Computed values

According to DD-r²SCANH, the cesium potassium sulfide CsK₃S₂ (No. 115) (constrained to the CsRb₃S₂ lattice) has a calculated band gap of 3.94 eV.
According to DFT-HSE06, K₃AsP₂ (No. 15) (uniaxial strain ∥ [100]: +0.8%) (remark: doubtful) has a hole mass (harmonic mean over directions) of 2.282 m_e.
At the DFT-HSE06 level, the strontium lutetium iron oxide Sr₂LuFeO₆ (No. 225) (-2% (001) biaxial strain) (remark: not the ground state) shows a largest spin moment on one atom of 2.777 μB.
At the DFT (LDA) level, PdPtNi6 (P-6m2) (spins ferromagnetic) shows a magnetic moment of 0.57 μB per atom.